First-principles data

We ran transition-state theory on rev-vdW-DF2//r2SCAN+rVV10 on the reaction Mo(C6H6)2 → Mo(C6H6)* + C6H6 on hydroxylated monoclinic ZrO2 (-111) surface with a bridging OH density of 4.5 nm⁻² (1.33 nm² surface unit cell, gas-phase pressure of 10 Pa) (remark: this method missed its lab check on sticking probabilities; a lower path may exist; a structure isn't fully relaxed; from a constrained structure, not a true saddle; with estimated vibrations) and found that its log10 of the reaction probability per collision (250 °C) is -19.6.
When the reaction [C4H12NSi]* + Ru(cymene)(chd) → [C4H12NSi]Ru(cymene)* + chd (Ru(cymene)(chd) = (1,3-cyclohexadiene)(p-cymene)ruthenium) at a full inhibitor layer of bis(dimethylamino)dimethylsilane (bound by SiMe2(NMe2)2 + H* → SiC4H12N* + C2H7N; 2.1 per nm²) on a-SiO2 (4.1 OH/nm²) (1.45 nm² surface unit cell, gas-phase pressure of 10 Pa) is calculated with transition-state theory on optB88-vdW//r2SCAN+rVV10 (remark: not checked against measurements; no saddle was found; one patch of a glass that a learned potential made; the products lie above the transition state; the slab has a lower form; with estimated vibrations), the log10 of the reaction probability per collision (250 °C) is -26.9.